First-principles data

PBEsol run on Ga5Ni (I4/mcm, tetragonal) finished: shear modulus μ = 48 GPa, elastic modulus = 123 GPa
r²SCAN run on AlLa (Cmcm, orthorhombic) finished: shear modulus μ = 36 GPa, elastic modulus = 88 GPa